formula	symmetry	system	functional	remark	result
Pd7In	I4/mmm	-	AM05	-	heat of formation -0.23 eV per atom
TiVGe	I4/mmm	-0.5% uniaxial strain along [100]	r²SCAN	-	density of electronic states g(E) within roughly 0.2 eV on either side of the Fermi level 0.519 states/eV per atom; total energy per atom referenced to zero strain 0.051 meV per atom; uniaxial stress (tension positive) -0.214 GPa
Mg3Rh2Cu	Cmmm	-	r²SCAN	-	density 6.410 g/cm³; average nearest-neighbor distance 2.645 Å; a-axis length 4.296 Å; b lattice parameter 12.91 Å; cell length c 3.198 Å; mean distance d_avg of the 14 nearest atoms from the Rh site 2.859 Å
AuAg3	I4/mmm	-2% biaxial strain in the (001) plane	MACE-MPA-0 (machine-learned potential)	-	lowest zone-centre optic mode frequency (negative when imaginary) 80.71 cm-1
Zr2AuCu	Pmm2	-	PET-OMat-S (machine-learned potential)	-	isotropic shear modulus μ (Hill approximation) 28.35 GPa; VRH-averaged elastic modulus E 78.86 GPa; Poisson's ratio (Voigt–Reuss–Hill average) 0.391; polycrystalline longitudinal sound velocity 4.005 km/s; polycrystalline transverse sound velocity 1.696 km/s; θ_D^el 215.2 K
La2Rh3Au	R-3m	-	HISS+SOC	-	density of electronic states g(E) within roughly 0.2 eV on either side of the Fermi level 0.536 states/eV per atom
AlScIn2N4	Cm	-	mTASK	doubtful	harmonic average of the effective mass of holes over crystal directions 0.688 m₀
K3Ag3P2	R-3m	-	PBEsol	doubtful	relative permittivity ε_r (electronic contribution, averaged over directions) 8.033; n_avg (long-wavelength limit, mean over directions) 2.834
B2NP	Pmn21	-	HSE06	-	computed E_g^dir 1.618 eV
YMn2Ge2	I4/mmm	-	HISS	-	computed E_g 0.00 eV
NiBi2	C2/m	+0.8% uniaxial strain along [001]	PET-OMat-S (machine-learned potential)	-	atomic volume 24.3 Å3/atom
Nb2Ni3Pt	C2	-	PBEsol	-	average distance from Pt to its 12 nearest neighbors 2.674 Å; average distance from Ni to its 12 nearest neighbors 2.665 Å